ZrCoGe (space group P4/nmm) was studied in HSE06, where its theoretical band gap equals 0.00 eV.

Sc4PAs3 (space group Cmmm) (uniaxial strain ∥ [010]: +1.5%) was studied in PBEsol, where its volume per atom equals 19.6 Å³/atom.

W2IrRu (space group P4/mmm) was studied in BEEF-vdW, where its lowest zone-centre optic mode frequency (negative when imaginary) equals 105.7 cm-1.

Within r2SCAN, Ni2AuIn (space group P4/mmm) (on the lattice of Pd2AuIn) is found to have an average DOS within approximately ±0.2 eV of the Fermi level of 0.447 states/eV per atom, a largest single-site spin moment (m_max) of 0.000 Bohr magnetons, a directionally averaged bare plasma frequency of 2.947 eV, an ωp (basal plane) of 2.635 eV, a c-axis unscreened plasma energy of 3.490 eV and a product of resistivity and electron mean free path, averaged over directions of 28.05 10⁻¹⁶ Ω m².

wurtzite gallium nitride (space group P63mc) (uniaxial strain ∥ [11-20]: -1.2%) was studied in PBEsol, where its energy difference ΔE with respect to the unstrained lattice equals 1.523 meV atom⁻¹ and its stress along the uniaxial loading direction (positive for tension) equals -3.512 GPa.

AgCd2InS4 (space group I-42m) (at 3 GPa) was studied in PBE0, where its lowest zone-centre optic mode frequency (negative when imaginary) equals 40.99 cm-1.

CoGa2 (space group P4/mmm) (under biaxial strain of -1% in the (110) plane) was studied in r2SCAN, where its electron-phonon resistivity at 300 K equals 9.2 μΩ cm.

Within TASK, BaNiO3 (space group P63mc) (+2% biaxial strain in the (0001) plane, other dimensions held) is found to have a theoretical band gap of 1.71 eV.